Computed values

compound & system & functional & remark & adsorption energy (negative if bound) [eV] \\
\hline
NEt3 adsorbed on amorphous SiO2 with 4.1 F per nm² & molecular adsorption, coverage 0.69 nm⁻² & HSE06-D3//r2SCAN+rVV10 & not checked against measurements; one small patch, and a learned potential made the glass; the surface is metastable, as it has a lower form & -0.65 \\